Computed values

Formula & Functional & Remark & Result \\
\hline
surface reaction cyclo[CCCHCHCHCH](a) → CHCHCHCHCC(a) on the Mo(111) facet & harmonic transition-state theory on optB88-vdW//rev-vdW-DF2 & the same calculation in rev-vdW-DF2 missed its lab check on barriers & log10 of the forward rate constant in s⁻¹ (200 °C) 5.9; log10 of the forward rate constant in s⁻¹ (300 °C) 7.1; log10 of the forward rate constant in s⁻¹ (400 °C) 8.0; log10 of the backward rate constant in s⁻¹ (300 °C) 4.7 \\
the reaction cyclo[CH2CHCHCHCHCH]* → C6H6* + H* on Ru(10-15) & harmonic transition-state theory on r2SCAN+rVV10//rev-vdW-DF2 & the same calculation in rev-vdW-DF2 missed its lab check on barriers & log10 of the forward rate constant in s⁻¹ (200 °C) 10.3; log10 of the forward rate constant in s⁻¹ (300 °C) 10.7; log10 of the forward rate constant in s⁻¹ (400 °C) 11.0; log10 of the backward rate constant in s⁻¹ (300 °C, per site at unit coverages) 4.0 \\
CH$_{3}$N(CH$_{2}$)NH$_{2}$* dissociation to CH$_{3}$N(CH)NH$_{2}$* + H* at the (111) surface of rhodium & harmonic transition-state theory on rev-vdW-DF2 & this method missed its lab check on barriers & log10 of the forward rate constant in s⁻¹ (200 °C) 7.9; log10 of the forward rate constant in s⁻¹ (300 °C) 8.8; log10 of the forward rate constant in s⁻¹ (400 °C) 9.5; log10 of the backward rate constant in s⁻¹ (300 °C, per site at unit coverages) 7.0 \\
the reaction SiH(CH3)3* → Si(CH3)3* + H* on Ir(111) & harmonic transition-state theory on RPBE//rev-vdW-DF2 & the path may rise further; it probably has a faster way to split; only an estimate, as no saddle converged; the reactant is unbound in this method, so this means little & log10 of the forward rate constant in s⁻¹ (200 °C) 11.1; log10 of the forward rate constant in s⁻¹ (300 °C) 11.3; log10 of the forward rate constant in s⁻¹ (400 °C) 11.5 \\